Compound  Case  Theory  Remark  Result
bare Ru(0001)  reaction Hf(NMe2)4 → Hf(NMe2)3* + NMe2* (Hf(NMe2)4 = tetrakis(dimethylamido)hafnium) at a full inhibitor layer of CF3C2H4SH (bound by CF3C2H4SH → C3H4SF3* + ½ H2; 5.7 per nm²), 1.57 nm² cell, gas at 10 Pa  transition-state theory on rev-vdW-DF2//r2SCAN+rVV10  not checked against measurements; a surface atom is drawn up, over an unknown barrier; from a constrained structure, not a true saddle; the inhibitors move aside, over an unknown barrier; with estimated vibrations  log10(k/s⁻¹) from the adsorbed state at 250 °C -63.0
bare tungsten(110)  reaction MoO2(acac)2 → MoO(acac)2* + O* (MoO2(acac)2 = bis(acetylacetonato)dioxomolybdenum) at a full inhibitor layer of (dimethylamino)trimethylsilane (bound by SiMe3(NMe2) → SiC5H14N* + ½ H2; 2.0 per nm²), supercell area of 1.48 nm²  r2SCAN+rVV10  the inhibitors move aside, over an unknown barrier  d(Mo–O) of the reacting pair at the TS 2.74 Å; d(O–W) of the reacting pair at the TS 2.13 Å
amorphous SiO₂ with 4.1×10¹⁴ OH/cm²  H2O adsorbed on a full inhibitor layer of butyl(dimethylamino)dimethylsilane (bound by SiMe2(nBu)(NMe2) + H* → SiC6H15* + C2H7N; 2.1 per nm²), supercell area of 1.45 nm²  rev-vdW-DF2//r2SCAN+rVV10  r2SCAN+rVV10 missed its lab check on layers' densities and losses; one patch of a glass that a learned potential made; the slab has a lower form  molecular adsorption energy, E(surface + molecule) − E(surface) − E(molecule) -0.43 eV
amorphous HfO₂ with 6.7×10¹⁴ OH/cm²  reaction C5H9O2* + H2O → tBuCOOH + OH* at a full inhibitor layer of pivalic acid (bound by tBuCOOH + OH* → C5H9O2* + H2O; 3.3 per nm²), 1.19 nm² periodic slab, gas held at 10 Pa  transition-state theory on optB88-vdW//r2SCAN+rVV10  r2SCAN+rVV10 missed its lab check on layers' densities and losses; a higher saddle may lie on the way; one patch of a glass that a learned potential made  log10 k_r (reverse reaction, k_r in s⁻¹) at 250 °C 10.4; decadic logarithm of the reaction probability per incident molecule at 250 °C -7.1
pristine (100) surface of TiN  reaction GaCl3 → GaCl2* + Cl* at a full inhibitor layer of butanethiol (bound by BuSH → C4H9S* + ½ H2; 5.6 per nm²), less one molecule per cell,, 1.78 nm² periodic slab, gas held at 10 Pa  transition-state theory on rev-vdW-DF2//r2SCAN+rVV10  not checked against measurements; from a constrained structure, not a true saddle; other bonds change too; the reference layer relaxed to a lower form; the top may be a constrained point on the way into the layer; with estimated vibrations  base-10 logarithm of the per-site net rate in s⁻¹ at 150 °C, assuming no competing reactions -3.6; base-10 logarithm of the per-site net rate in s⁻¹ at 250 °C, assuming no competing reactions -3.0; base-10 logarithm of the per-site net rate in s⁻¹ at 350 °C, assuming no competing reactions -2.6
bare copper(111)  bis(ethylcyclopentadienyl)ruthenium adsorbed on a full inhibitor layer of imidazole (bound by imidazole → C3H3N2* + ½ H2; 6.1 per nm²), less one molecule per cell,, 1.48 nm² periodic slab, gas held at 10 Pa  transition-state theory on r2SCAN+rVV10  not checked against measurements; with estimated vibrations  log10 of the equilibrium fractional coverage of the molecular (non-dissociated) precursor state at 250 °C, ignoring its reactions -7.6
amorphous TiO₂ substrate (OH density 4.1/nm²) after the tetrakis(dimethylamino)molybdenum precursor chemisorbs on O-H* and loses one ligand as dimethylamine to leave O-Mo(NMe2)3*  H2 adsorbed, supercell area of 1.46 nm²  r2SCAN+rVV10  one patch of a glass that a learned potential made; the precursor's own reaction is doubtful  d(H_ads–N_surf), shortest 2.78 Å; Bader charge of the adsorbate 0.00 e
amorphous Al₂O₃ with 7.2×10¹⁴ OH/cm²  reaction C7H5O2* + H* → PhCOOH at a full inhibitor layer of benzoic acid (bound by PhCOOH + OH* → C7H5O2* + H2O; 4.5 per nm²), supercell area of 1.11 nm²  r2SCAN+rVV10  one patch of a glass that a learned potential made; the saddle may be that of another motion; the slab has a lower form  H–O separation at the saddle point for the bond that forms 0.97 Å; d_TS(O–H) of the bond cleaved in the reaction 2.82 Å; d_TS(O–Al) of the bond cleaved in the reaction 2.05 Å; lower bound for the imaginary normal-mode frequency of the first-order saddle point 588 cm-1; ZPE correction to the barrier -0.04 eV